Q: What does SevenNet-l3i5 (machine-learned potential) give for GeBi<sub>3</sub>O<sub>7</sub> (C222<sub>1</sub>)?
A: The formation energy is -1.25 eV/atom.

Q: What does DFT (PBEsol) give for a Mn dopant on a Sc site (Mn<sub>Sc</sub>) (12-fold site) in MoSc<sub>6</sub>As<sub>2</sub> (P-62m) (1 in 18)?
A: The density of states within about 0.4 eV of the Fermi energy is 0.828 states/eV per atom, the spin polarization near the Fermi level is 0.88 %, the cell spin magnetic moment is 2.951 μ_B and the maximum local spin moment is 2.893 μ_B.

Task: estimate the DFT (PBEsol) result for Pd3Te (I-4).
Answer: incompressibility 152 GPa

Q: What does PET-MAD-S 1.6 (machine-learned potential) give for Ba4Cu4P2SbAs (Imm2)?
A: The polycrystalline transverse sound velocity is 2.364 km s⁻¹ and the Debye characteristic temperature from elastic data is 266.3 K.

Q: What does DFT (PBEsol) give for the (010) Co<sub>5</sub>Ir surface (Cm) (7.6 Å film)?
A: The mean distance to the closest neighbouring atom is 2.394 Å, the geometric slab thickness excluding atomic radii is 6.391 Å and the minimum nearest-neighbour distance is 2.332 Å.

Task: estimate the B1WC result for AlIn<sub>7</sub>P<sub>4</sub>As<sub>4</sub> (Cm).
Answer: calculated maximum bandgap in the neighbourhood of the Fermi energy 0.919 eV and calculated ε(lowest unoccupied) − ε(highest occupied) 0.919 eV

Q: What does DFT (PBEsol) give for Mg substituting for Cu in CuMoO4-III (P-1) (1 in 4) (remark: not the ground state)?
A: The substitutional energy is -4.95 eV.

Q: What does HSE06 hybrid DFT give for the neutral Te vacancy (V<sub>Te</sub>) (site 1 of 3) in W<sub>3</sub>TaSe<sub>5</sub>Te<sub>3</sub> (P3m1) (48-atom cell, from the pure elements) (remark: doubtful: it includes the strain energy of another functional's geometry)?
A: The energy of formation is 2.58 eV.